DFT results

We ran PET-MAD-S 1.6 (machine-learned potential) on Al₅Sc₄Ba (space group P4/mmm) and found that its elastic stiffness coefficient c44 is 65.83 GPa and its ν_VRH is 0.248.

When the neutral Ga vacancy (site 2 of 2) in Ga₂In₅P₃Sb₄ (space group Cm) (relative to the pure elements, supercell of 42 atoms) is calculated with DFT-LDA (remark: doubtful: it includes the strain energy of another functional's geometry), the ΔEf is 1.71 eV.

When a C-for-N substitution (site 1 of 2) in AlGa₅N₂As₄ (space group Cm) (1 out of 6) is calculated with N12 (remark: doubtful: it includes the strain energy of another functional's geometry), the substitutional energy is 1.49 eV.

We ran r2SCAN meta-GGA on NaRuBi2O6 (space group P21/c) (remark: not the ground state) and found that its average volume per atom is 13.5 A^3/atom.

When the (100) surface of Li2CdSiS4 (space group I-4) (8.4 Å film) is calculated with r2SCAN meta-GGA, the IP is 5.67 eV.

When Co₄RhTa (space group F4̄3m) is calculated with AM05, the near-Fermi-level density of states (DOS, window half-width ≈ 0.4 eV) is 1.401 states/eV per atom, the spin polarisation of the electronic states near the Fermi level is -52.75 % and the maximum spin magnetic moment on a single atom is 1.301 μB.

We ran r2SCAN meta-GGA on the (001) surface of Mn3P (space group Cmcm) (8.6 Å film) (remark: not the ground state) and found that its mean NN distance is 2.400 Å, its geometric slab thickness excluding atomic radii is 7.502 Å and its shortest interatomic distance d_min is 2.309 Å.

We ran MACE-MPA-0 (machine-learned potential) on Au₂Rh₃IrLa₄ (space group Cm) and found that its average volume per atom is 23.6 A^3/atom.

When the neutral W vacancy (next to 5 Ge and 5 Si) in WGeSi (space group I4mm) (periodic cell with 36 atoms) is calculated with r2SCAN meta-GGA, the mean outward NN displacement Δr around the defect is -0.042 Å and the largest displacement magnitude among host-lattice atoms is 0.084 Å.

We ran MACE-MPA-0 (machine-learned potential) on a NiY₆Br₁₀(010) slab (space group P1̄) (film 8.1 angstroms in thickness) and found that its surface energy γ is 0.07 J m⁻².

When InPt₂Ca (space group P6₃/mmc) is calculated with r²SCAN-L, the near-Fermi-level density of states (DOS, window half-width ≈ 0.2 eV) is 0.399 states/eV per atom.

When CsBi2F7 (space group Cmmm) is calculated with HSE06 hybrid DFT, the computed band gap Eg is 4.88 eV.

We ran TM on a free-standing 2D crystal of SnTi₂Hf₂S₁₀ and found that its IP is 6.41 eV.

When FeBiScMnO₆ (space group R3) is calculated with r2SCAN meta-GGA (remark: doubtful: the gap is so narrow that the bands may be crossed or inverted), the computed band gap Eg is 0.03 eV.

We ran MS0 on an Al-for-Pt substitution (site 3 of 3) in AuPt₅ (space group P4/mmm) (1 out of 20) and found that its near-Fermi-level density of states (DOS, window half-width ≈ 0.4 eV) is 1.130 states/eV per atom.

When Lu5Sc3C6 (space group P1) is calculated with PET-OMat-S (machine-learned potential), the polycrystalline shear modulus in the Voigt-Reuss-Hill approximation is 47.86 GPa, the VRH Young's modulus is 122.3 GPa, the maximum phonon frequency at Γ (simulation cell) is 574.9 cm⁻¹, the excess enthalpy over a mechanical mixture of I4̄3d Sc₄C₃ and I4̄3d Lu₄C₃ is 9.841 meV/atom, the ν_VRH is 0.278 and the polycrystalline longitudinal sound velocity is 4.296 km/s.

When CrIrSc₂O₈ (space group Cmmm) is calculated with rSCAN (remark: doubtful: it includes the strain energy of another functional's geometry), the formation enthalpy is -2.33 eV per atom.

We ran HSE06 hybrid DFT on an IrCr(100) slab (space group Pmma) (film 12.5 angstroms in thickness) and found that its computed band gap Eg is 0.00 eV.

We ran DFT (PBEsol) on a Cu₅Pt(001) slab (space group P2/m) (film 6.2 angstroms in thickness) and found that its vacuum work function is 4.96 eV.

We ran PBEsol+DMFT on neutral antisite Pt on the Ni sublattice (site 5 of 5) in Ni₈PtFe₃ (space group P2/m) (periodic cell with 24 atoms) and found that its largest persistent d-electron local moment in the paramagnet is 2.585 μB and its maximum equal-time d-shell moment is 2.791 μB.

We ran r2SCAN meta-GGA on a Sr₂AsCl(112̄0) slab (space group R3̄m) (film 8.9 angstroms in thickness) and found that its surface energy γ is 0.72 J m⁻².

We ran r2SCAN meta-GGA on a vanadium-for-Nb substitution in Au₂Nb (space group P6/mmm) (1 out of 9) and found that its a-axis lattice constant is 4.658 Å, its c-axis lattice parameter is 2.742 Å, its average distance from the dopant site to its 14 nearest neighbors is 2.982 Å and its relative variation of the volume per atom is -0.197 %.

We ran DFT (PBEsol) on a BiLi₉Sb₂(001) slab (space group Immm) (film 13.9 angstroms in thickness) and found that its surface energy γ is 0.60 J m⁻².

When neutral antisite Mg on the Ba sublattice in Al₃Ga₄MgBa₂ (space group P4̄m2) (periodic cell with 30 atoms) is calculated with DFT (PBEsol), the near-Fermi-level density of states (DOS, window half-width ≈ 0.4 eV) is 0.336 states/eV per atom.